Calculated properties

When a vacuum-separated HfO₂ (010) slab containing 6 cation planes and constructed from the nonpolar orthorhombic structure (space group Pbcn) (indices in the a, b, c = 4.9, 5.7, 5.2 Å setting, adsorbate-free) is calculated with r2SCAN+rVV10 (remark: not checked against measurements), the average bond distance in metal layer 1 counting inward from the surface (mean of top and bottom) is 2.037 angstrom, the average bond distance in metal layer 2 counting inward from the surface (mean of top and bottom) is 2.080 angstrom and the average bond distance in metal layer 3 counting inward from the surface (mean of top and bottom) is 2.081 angstrom.